Computed values

With PET-OMat-S (machine-learned potential), we obtain for the (001) face of rutile titania (4.4 Å thick film) a specific surface energy of 1.82 J m⁻². Measurements on TiO2 (rutile, P42/mnm) find a mean surface energy of 2.2 J/m² (anhydrous surface). With DFT-PBE, we obtain for the (010) surface of W2MoGe3Si3 (Cm) (4.6 Å film) a specific surface energy of 1.75 J m⁻².